First-principles data

Ca₄MgCdSb₄ (Cm, #8) was studied in r2SCAN+rVV10, where its V/N equals 29.4 Å³/atom.